Task: estimate the ωB97X-D3(BJ) result for gaseous CClBr2I (name: dibromochloroiodomethane).
Answer: C–Cl distance 1.753 Å, r(C-Br) (center to ligand) 1.924 Å, C–I distance 2.125 Å, Br-C-Br bond angle 109 deg, θ(Br–C–Cl) 109 deg and θ(Br–C–I) 109 deg

Task: estimate the harmonic transition-state theory on RPBE//rev-vdW-DF2 result for the reaction CH2CH* → CH2C* + H* on Si-terminated hexagonal MoSi2(10-11).
Answer: log10(k_1/s⁻¹), forward step, T = 200 °C 2.9, log10(k_1/s⁻¹), forward step, T = 300 °C 4.7, log10(k_1/s⁻¹), forward step, T = 400 °C 6.0 and 300 °C reverse rate constant per site at unit coverages, log10(k/s⁻¹) 4.1

Task: estimate the detailed balance with unit sticking on RPBE//rev-vdW-DF2 result for Al(N(CH3)2)3 adsorbed on Al-terminated γ-TiAl(110) (remark: the same calculation in rev-vdW-DF2 missed its lab check on binding energies).
Answer: log10 k_des (s⁻¹) at 200 °C 9.5, log10 k_des (s⁻¹) at 300 °C 11.3 and log10 k_des (s⁻¹) at 400 °C 12.5

Q: What does ωB97X-D3(BJ) give for the reactant complex of the gas-phase ligand exchange Rh(cod)Cp + AlH3 → RhH(cod) + AlH2Cp (singlet; cod: 1,5-cyclooctadiene)?
A: The entropy minus the summed entropies of the isolated reactants, all at 1 bar and 298 K is -166.9 J/(mol K), the Rh–Al bond length (additional bond between the reactants) is 2.76 Å, the MBO(Rh–Al) for the additional bond between reactants 1 and 2 is 0.31 and the Hirshfeld charge of the first reactant fragment is 0.37 e.

Task: estimate the r2SCAN result for Al on the Ga site adjacent to Hf on the In site in monoclinic InGaZnO4 (indium gallium zinc oxide) (P2/m) (Ga and Zn ordered in rows, charge +1, on the In site with 6 O at 2.17 to 2.23 Å).
Answer: Bader atomic charge at a single O site (distance to defect centre: 3.4 Å) -1.38 e, Bader atomic charge at a single O site (distance to defect centre: 3.9 Å) -1.32 e, Bader atomic charge at a single Ga site (distance to defect centre: 4.1 Å) 1.89 e, O Bader charge (mean of 2 atoms, 4.3 Å from defect centre) -1.30 e, Zn Bader charge (mean of 2 atoms, 4.6 Å from defect centre) 1.33 e and Bader atomic charge at a single O site (distance to defect centre: 5.9 Å) -1.31 e

Task: estimate the r2SCAN+rVV10//rev-vdW-DF2 result for the reaction Al(iPr-amd)(C2H5)2* → Al(C2H5)2* + iPr-amd* on Al-terminated θ-CuAl2(001) (iPr-amd: N,N'-diisopropylacetamidinate) (remark: this method puts whole depositions too far uphill).
Answer: energy of reaction with all species adsorbed separately -0.25 eV

Q: What does scalar-relativistic r2SCAN give for the isolated neutral Kr–Lu diatomic system (lowest electronic state found, relative to the separate atoms) (remark: not checked against measurements)?
A: The interaction energy ΔE_int at 1.4 Å is 43.87 eV, the interaction energy ΔE_int at 1.5 Å is 30.39 eV, the interaction energy ΔE_int at 1.6 Å is 21.18 eV, the interaction energy ΔE_int at 1.8 Å is 10.38 eV, the interaction energy ΔE_int at 2 Å is 5.139 eV and the interaction energy ΔE_int at 2.2 Å is 2.603 eV.

Task: estimate the r2SCAN result for a free-standing 1.05 nm thick (110) film of cubic RhAl (rhodium aluminide) (Pm-3m) (5 atomic layers, with 8 F atoms/nm² adsorbed in an ordered layer on the top face).
Answer: electronic density of states D(E_F) per atom of the conducting material 0.325 states/(eV atom)

Task: estimate the scalar-relativistic r2SCAN result for the isolated neutral K–Bi diatomic system (lowest electronic state found, the interaction energy over the bare nuclei's repulsion) (remark: not checked against measurements; lacks spin-orbit coupling, which matters here).
Answer: interatomic screening function at 1.8 Å separation 0.000860, interatomic screening function at 2 Å separation 0.000480, interatomic screening function at 2.2 Å separation 0.000275, interatomic screening function at 2.4 Å separation 0.000116, interatomic screening function at 2.6 Å separation 8.54e-06 and interatomic screening function at 2.8 Å separation -6.05e-05

Q: What does a collision-limit estimate on ωB97M(2)//PBE0-D3(BJ) give for the gas-phase reaction [Zn(NHtBu)2]2 → 2 Zn(NHtBu)2 (remark: not checked against measurements)?
A: The upper limit of log10 k∞ (k∞ in s⁻¹) at 200 °C is 3.6, the upper limit of log10 k∞ (k∞ in s⁻¹) at 300 °C is 6.7 and the upper limit of log10 k∞ (k∞ in s⁻¹) at 400 °C is 8.9.

Q: What does harmonic transition-state theory on r2SCAN+rVV10//rev-vdW-DF2 give for the reaction Zr(N(CH3)2)3* → Zr(N(CH3)2)2* + N(CH3)2* on Si-terminated ZrSi2(021) (axes c < a < b) (remark: the same calculation in rev-vdW-DF2 missed its lab check on barriers)?
A: The log10(k_1/s⁻¹), forward step, T = 200 °C is 10.9, the log10(k_1/s⁻¹), forward step, T = 300 °C is 11.2, the log10(k_1/s⁻¹), forward step, T = 400 °C is 11.4 and the 300 °C reverse rate constant per site at unit coverages, log10(k/s⁻¹) is 4.1.

Task: estimate the HSE06 + one-dimensional multiphonon theory result for Be on the C site in 4H-carborundum (on the quasi-cubic site of C, net spin 2 μB at charge 0 and 1 μB at charge -1) (remark: the same atoms are lower as another defect; the spin is unsure; the carrier changes its orbital on the way; from an extrapolated curve; other routes probably dominate; such values missed their lab check badly, and real capture can be far faster).
Answer: hole trapping cross-section at 150 K, direct multiphonon mechanism, trap charge -1 before capture 1.8e-19 cm², hole trapping cross-section at 450 K, direct multiphonon mechanism, trap charge -1 before capture 5.1e-19 cm², hole capture coefficient C_p at 300 K by direct multiphonon capture, initial charge state -1 2e-12 cm³/s and activation energy of the hole capture cross section near 300 K for charge state -1 0.04 eV

Task: estimate the r2SCAN-D4//ωB97X-D3(BJ) result for gaseous MnO2 (name: manganese dioxide) (remark: the double hybrid and the other functionals disagree).
Answer: VIE 10.13 eV

Q: What does r2SCAN on r2SCAN+rVV10 geometries give for reacted acetylacetone (enol) (split into C5H7O2 (on Al and N) and H (on N)) on clean (10-10) surface of AlN (coverage 1.08 per nm²) (remark: other products may be lower)?
A: The adsorbate-induced vacuum level shift relative to the adsorbate-free surface is 0.22 eV.

Task: estimate the r2SCAN ΔSCF on r2SCAN+rVV10 geometries result for a surface Zn atom (bonded to 3 O, and to Cl of the adsorbate; level with the adsorbate-free surface's top heavy atom; one of 2 alike) beside the adsorbed product of the step MoO2Cl2 → MoO2Cl* + Cl* on clean wurtzite ZnO(10-10) (coverage 0.75 per nm²) (remark: its lab check passed, but had no case like this; the product may have lower forms).
Answer: Zn 2p3/2 BE shift from the substrate signal 0.87 eV, initial-state Zn 2p3/2 chemical shift referenced to the substrate signal 0.77 eV and relaxation contribution to the Zn 2p3/2 chemical shift with respect to the substrate peak 0.10 eV

Q: What does harmonic transition-state theory on RPBE//rev-vdW-DF2 give for the reaction Ru(MeCp)2* + H* → Ru(MeCp)* + MeCpH* on Ru(0001) (MeCpH: 1-methylcyclopentadiene) (remark: the path may rise further; only an estimate, as no saddle converged)?
A: The log10 of the forward rate constant in s⁻¹ at 200 °C, per site at unit coverages is -4.8, the log10 of the forward rate constant in s⁻¹ at 300 °C, per site at unit coverages is -1.7, the log10 of the forward rate constant in s⁻¹ at 400 °C, per site at unit coverages is 0.5 and the 300 °C reverse rate constant per site at unit coverages, log10(k/s⁻¹) is -10.2.